{"formula": "OH,H-co-terminated Si(100)-(2×1), one OH and one H per dimer, with same-side placement of every OH in the row", "case": "etch step (*Si)2(*SiH)Si(OH) + H2O(g) + H2O(g) → (*Si)(*SiH)Si(OH)2 + *SiH + H2O(g) (H2O breaking the Si-Si back bond, with a second H2O as the proton's relay), periodic surface cell, 1.18 nm² in area", "xc": "transition-state theory on ωB97M-V//r2SCAN+rVV10", "remark": "r2SCAN+rVV10 missed its lab check on barriers; a higher saddle may lie on the way", "log10 of the rate constant of crossing the barrier in s⁻¹ (from the adsorbed state, 25 °C)": -16.4, "log10 of the rate constant of crossing the barrier in s⁻¹ (from the adsorbed state, 250 °C)": -4.4, "log10 of the rate constant of crossing the barrier in s⁻¹ (from the adsorbed state, 600 °C)": 2.1}